First-principles data

Ru2Ge3 [Pbcn]; DFT-r2SCAN; avg. Bader charge (Ru): -0.39 e; avg. Bader charge (Ge): 0.26 e
NbCaF6 [C2/m, #12]; r2SCAN shifted to the HSE06 gap; refractive index extrapolated to infinite wavelength: 1.42; electronic part of the relative permittivity (ε_el): 2.02; refractive index at 589 nm: 1.47; double refraction at long wavelengths: 0.008; birefringence value (Δn) at λ = 589 nm: 0.012; E_onset (direct absorption, α = 1/μm): 2.36 eV
ZrHfS6 [Pm, #6]; r2SCAN+rVV10; Pugh's ratio B/G: 1.62; longitudinal sound velocity v_L: 4.16 km/s; shear wave velocity: 2.42 km/s; average acoustic velocity: 2.69 km/s; Debye characteristic temperature: 291 K; κ_ph,min: 0.66 W m⁻¹ K⁻¹
HfBa2Se4 [P21/m, #11]; r2SCAN+rVV10; n-type DOS effective mass: 0.71 m_0; electron effective density of states (Nc) at room temperature: 1.5e+19 cm⁻³; energy distance from the lowest conduction band to the next: 0.55 eV; hole effective mass m_h*: 1.1 m_0; hole DOS mass m_dh: 2.5 m_0; effective valence band density of states (300 K): 1e+20 cm⁻³